First-principles data

Formula; Case; Theory; Remark; Distance from the attacked Si to the molecule's O [Å]
organosilicate glass (SiCOH) with one methyl group to each Si (modelled as Si22C22O33H66); reaction Si-CH3 + H2O → Si-OH + CH4 of one molecule with one Si-CH3 bond, at one 1.85 Å bond picked for a low transition state, with the attacked Si bonded to 2 O and 2 C, and the leaving C to 3 H and 1 Si at angles of 111°, 111° and 113° to the bond, in the product; r2SCAN+rVV10; the glass is a bond-switching model; 1.63
7 at.% F-doped silica glass (SiOF) modeled as Si36F8O68; reaction Si-F + H2O → Si-OH + HF of one molecule with one Si-F bond, at one 1.58 Å bond picked for a low product, with the attacked Si bonded to 1 F and 3 O, and the leaving F to 1 Si, in the product; r2SCAN+rVV10; the glass is a bond-switching model; 1.61